{"compound": "CaSnO3 (calcium stannate)", "space_group": "R-3", "system": "Cr-for-Sn substitution (Cr_Sn)", "method": "r2SCAN with HSE06 band edges", "FWHM at 300 K of the luminescence from electron capture by a centre of charge +1 [eV]": 0.71}